Compound & Space group & Method & Result \\
\hline
Al1 Ge1 Ru2 & Pmma, #51 & r2SCAN & mean atoms-in-molecules (AIM) charge on Ru -1.21 e; mean atoms-in-molecules (AIM) charge on Al 2.07 e; mean atoms-in-molecules (AIM) charge on Ge 0.36 e \\
Ac1 Cl6 Rb1 Sr1 & P$\bar{3}$1c, #163 & r2SCAN+rVV10 & Ac–Cl nearest-neighbor distance 2.89 Å; Sr–Cl nearest-neighbor distance 2.89 Å; Rb–Cl nearest-neighbor distance 3.26 Å \\